Simulation summary

- Al3YN4 [Cm], nitrogen antisite on the aluminum site (NAl), site 2a: 0.75 0 0.41: r2SCAN with HSE06 band edges (remark: further charges may be stable) number of singly occupied orbitals in the +1 charge state 1, number of singly occupied orbitals in the 0 charge state 0.00, number of singly occupied orbitals in the -1 charge state 1, number of singly occupied orbitals in the -2 charge state 0.00, number of singly occupied orbitals in the -3 charge state 1
- Zn2GeSiN4 [I-4], silicon vacancy (VSi): r2SCAN with HSE06 band edges (remark: further charges may be stable) (−3/−4) transition level above the valence band 3.74 eV, (−3/−4) transition level below the conduction band 0.27 eV